Computed values

Compound  Symmetry  Theory  V/N [A^3/atom]
CoAl6  I4/mmm, tetragonal  EAM (force field)  16